Computed values

We ran r²SCAN on substitutional Zn on the Al site at the Σ5 (210)[001] symmetric tilt grain boundary in L1₂-ordered Al₃Sc (substitutional at an Al site 2.9 Å from the GB plane, one solute per 1.12 nm²) (remark: not checked against measurements) and found that its segregation energy from a substitutional site in bulk Al3Sc (negative if bound) is -0.03 eV.